Simulation summary

Cu₄Sr₃As₄ [P3̄m1, trigonal], Ba_Sr (site 2 of 2), 1 in 9 by r2SCAN meta-GGA -> density of states within about 0.4 eV of the Fermi level 0.365 states/eV per atom
AgTi₂ [I4/mmm, tetragonal], Cd_Ti, 1 in 18 by HSE06 hybrid DFT -> density of states within about 0.4 eV of the Fermi level 0.431 states/eV per atom
V2CdBr6, sheet by HSE06 hybrid DFT -> ionization potential 6.49 eV
silicon ditelluride [C2/c, monoclinic], Siᵢ⁰, 36-atom cell, Te-rich by OFR2 (remark: doubtful: it includes the strain energy of another functional's geometry) -> formation energy 1.74 eV
Co2Ni3Cu2 [Cm] by v2-sregTM -> net magnetic moment 0.73 μB per atom
Al₃Cu₂CoZrSc₂ [Amm2, orthorhombic], (010) facet, 17.0 Å film by r2SCAN meta-GGA -> mean distance to the nearest neighbour 2.527 Å, distance between the film's outermost nuclei 15.62 Å, shortest distance between two atoms 2.382 Å
Sn₂Nb₂ZrHf [I4mm, tetragonal], Nb_Sn⁰ (next to 1 Hf, 4 Nb and 4 Zr), 30-atom cell by N12 -> density of states within about 0.4 eV of the Fermi level 0.676 states/eV per atom
ZrMg [P4/nmm, tetragonal], (100) facet, 9.2 Å film by r2SCAN+SOC (remark: doubtful: it includes the strain energy of another functional's geometry) -> surface energy 1.48 J/m²
WC-type tungsten mononitride, Cd_W, 1 in 18 by r2SCAN meta-GGA -> substitution energy 0.40 eV
TiZr₂Hf₂N₅ [I4mm, tetragonal] by r2SCAN meta-GGA -> density of states within about 0.2 eV of the Fermi level 0.352 states/eV per atom
InGa7P8 [R3m], C substituting for P (site 3 of 8), 1 in 24 by PET-OMat-S (machine-learned potential) -> substitution energy 2.63 eV
copper germanium telluride [Imm2, orthorhombic] by HSE06 hybrid DFT (remark: doubtful: it includes the strain energy of another functional's geometry) -> formation energy -0.19 eV per atom [experiment: Cu2GeTe3 (phase not stated): formation enthalpy = -92 kJ/mol (298 K, EMF)]